Calculated properties

GGA-PBEsol run on GeSi2N4 (P21/m), +1% uniaxial deformation along [010] finished: a-axis lattice constant = 7.725 Å, cell length b = 2.994 Å, length of lattice vector c = 7.756 Å, density = 3.935 g/cm^3, mean nearest-neighbor separation = 1.751 Å, shortest Ge–neighbor distance in the first coordination shell = 1.823 Å
rev-vdW-DF2 run on Mn2SSe (P4mm) finished: E_f = -0.47 eV/atom
GGA-PBEsol run on GaSc3N4 (Pm) finished: harmonic average of the effective mass of holes over crystal directions = 0.387 m_e
LAK run on Sn2HfGeN4 (Cm) finished: CBM effective mass = 0.52 m_e
HSE06@PBE run on SiC (P3m1) finished: calculated band-gap energy = 2.69 eV; vs measured: SiC (4H, P63mc): band gap = 3.3 eV (indirect)
WC run on TaW4Ru3 (P4/mmm) finished: density of states N(E) averaged over approximately EF ± 0.2 eV = 0.905 states/eV per atom
MACE-MPA-0 (machine-learned potential) run on Zn3CS (P3m1) finished: volume per atom = 15.0 Å³ per atom
MS2 run on NaSb (Fm-3m) finished: density of states N(E) averaged over approximately EF ± 0.2 eV = 1.093 states/eV per atom, average vF = 5.135 10⁵ m/s
GGA-PBEsol run on fluorite-type PtAl2 (Fm-3m) (remark: without LO-TO splitting) finished: highest Γ-point phonon frequency = 305 cm⁻¹
SevenNet-0 (machine-learned potential) run on Sn2TiSiO8 (Cmm2) finished: volume per atom = 10.9 Å³ per atom
rVV10 run on MoSe2 (R3m), on the lattice of MoS2 finished: lowest zone-center optical phonon frequency (negative if imaginary) = 171.6 cm⁻¹
r²SCAN run on Hf5NbC6 (C2/m), biaxial ε∥ = -1.2%, (001) plane finished: volume per atom = 12.0 Å³ per atom